With r²SCAN+rVV10, we obtain for the 3R-CaSi2(20-25) surface a surface energy of 1.10 J/m².
With r²SCAN+rVV10, we obtain for the alpha-MoSi2(110) surface (I4/mmm) a surface energy of 2.58 J/m².
With DFT-r2SCAN, we obtain for the (201) surface of NiIr3Si2 (P-4m2) (no spin) a surface energy of 2.27 J/m².
Calculations on the (110) surface of Bi4O7 (P-1) with DFT-r2SCAN yield a surface energy of 0.46 J/m².